Computed values

| compound | space group | theory | remark | result |
|---|---|---|---|---|
| KCuCl2 | I-42d | mBJ | - | hole conductivity effective mass (directional harmonic mean) 3.545 m_e |
| monoclinic Al2SSe2 | Cm | r2SCAN | - | hole conductivity effective mass (directional harmonic mean) 0.859 m_e |
| cubic lanthanum platinum antimonide (LaPtSb) | F-43m | mBJ | doubtful: the gap is so narrow that the bands may be inverted | hole conductivity effective mass (directional harmonic mean) 0.073 m_e |
| SnSi2Ge2O9 | C2 | PBEsol | doubtful | hole conductivity effective mass (directional harmonic mean) 2.831 m_e |
| Zn4SiGeO8 | F-43m | r2SCAN | - | hole conductivity effective mass (directional harmonic mean) 1.201 m_e |
| tetragonal Cu2AlBSe4 | I-4 | r2SCAN+SOC | - | hole conductivity effective mass (directional harmonic mean) 0.445 m_e |
| orthorhombic lanthanum molybdenum nitride (LaMoN3) | Cmcm | PBEsol | doubtful | hole conductivity effective mass (directional harmonic mean) 1.166 m_e |
| tetragonal sodium aluminum selenide (NaAlSe2) | I-42d | TASK | - | hole conductivity effective mass (directional harmonic mean) 0.805 m_e |
| ScAl5N6 | P-4m2 | MS1 | doubtful | hole conductivity effective mass (directional harmonic mean) 1.257 m_e |
| Mg3Ge2ZnO6 | Pm | r2SCAN+rVV10 | - | hole conductivity effective mass (directional harmonic mean) 2.562 m_e |
| Rb4TeSeS4 | Cm | optB88-vdW | - | hole conductivity effective mass (directional harmonic mean) 1.692 m_e |
| tetragonal rubidium strontium cadmium arsenide (Rb2SrCdAs2) | P-4m2 | r2SCAN | - | hole conductivity effective mass (directional harmonic mean) 0.964 m_e |
| orthorhombic lithium antimonide | Immm | r2SCAN | - | hole conductivity effective mass (directional harmonic mean) 0.295 m_e |
| orthorhombic cesium rubidium iodide (CsRb4I5) | Immm | r2SCAN | - | hole conductivity effective mass (directional harmonic mean) 1.260 m_e |
| trigonal Zn2OCl2 | P-3m1 | r2SCAN+D3(BJ) | - | hole conductivity effective mass (directional harmonic mean) 1.034 m_e |
| monoclinic BiSbSeTe2 | P2/m | HSE06+D3(BJ) | doubtful: the gap is so narrow that the bands may be inverted | hole conductivity effective mass (directional harmonic mean) 0.053 m_e |
| rhombohedral ZnAl4Sb4S | R3m | r2SCAN | - | hole conductivity effective mass (directional harmonic mean) 0.233 m_e |
| BaCaLaNbO6 | I-4 | r2SCAN | doubtful | hole conductivity effective mass (directional harmonic mean) 2.582 m_e |
| Rb2LuGaBr6 | R-3 | HSE06 | doubtful | hole conductivity effective mass (directional harmonic mean) 0.897 m_e |
| rhombohedral Al7P2Sb5 | R3m | PBEsol | doubtful: the gap is so narrow that the bands may be inverted | hole conductivity effective mass (directional harmonic mean) 0.227 m_e |
| tetragonal lithium zinc tin sulfide (Li2ZnSnS4) | I-42m | LDA | - | hole conductivity effective mass (directional harmonic mean) 0.533 m_e; isotropic shear modulus μ (Hill approximation) 19.58 GPa; Hill Young's modulus E_H 51.95 GPa; elastic modulus C11 69.54 GPa; elastic modulus C12 51.57 GPa |
| Na2AuH5 | I4mm | PBEsol+D3 | - | hole conductivity effective mass (directional harmonic mean) 0.554 m_e; isotropic shear modulus μ (Hill approximation) 13.54 GPa; Hill Young's modulus E_H 33.96 GPa; elastic modulus C11 38.96 GPa; elastic modulus C12 14.10 GPa |
| monoclinic rubidium aluminum sulfide (RbAlS2) | C2/c | r2SCAN+D4 | - | hole conductivity effective mass (directional harmonic mean) 1.623 m_e |
| orthorhombic Cs2K2H3Br | Pmmm | r2SCAN+D4 | doubtful | hole conductivity effective mass (directional harmonic mean) 2.089 m_e |
| HgCdSSe | R3m | HLE16 | - | hole conductivity effective mass (directional harmonic mean) 0.328 m_e |
| Li4AgNI2 | Immm | r2SCAN | doubtful | hole conductivity effective mass (directional harmonic mean) 1.161 m_e |
| orthorhombic Ba4AsBr5 | Immm | r2SCAN | doubtful | hole conductivity effective mass (directional harmonic mean) 2.795 m_e |
| SrGeV2O8 | P-3 | PBEsol | doubtful | hole conductivity effective mass (directional harmonic mean) 2.340 m_e |
| orthorhombic yttrium gallium arsenide (Y4GaAs5) | Imm2 | PBEsol | doubtful | hole conductivity effective mass (directional harmonic mean) 1.017 m_e |
| rhombohedral silver yttrium telluride (AgYTe2) | R3m | MS0 | - | hole conductivity effective mass (directional harmonic mean) 0.304 m_e |
| trigonal AsSeCl | P3m1 | HLE16 | - | hole conductivity effective mass (directional harmonic mean) 1.371 m_e |
| AgH3N3C3O3Cl | R3m | r2SCAN | doubtful | hole conductivity effective mass (directional harmonic mean) 9.018 m_e |